First-principles data

[DFT (PBEsol)] GaInP2 [P3m1], +3.6% uniaxial deformation along [0001]: transverse sound velocity vt of the polycrystalline aggregate = 2.983 km s⁻¹, Debye temperature from elastic wave velocities = 345.9 K